Calculated properties

Q: What does rev-vdW-DF2 give for substitutional Sn–S vacancy complex, with Sn at the W site, in freestanding monolayer 2H-WS<sub>2</sub> (remark: not checked against measurements)?
A: The pair binding energy for neutral pair from neutral constituents (isolated defects minus complex) is 1.32 eV.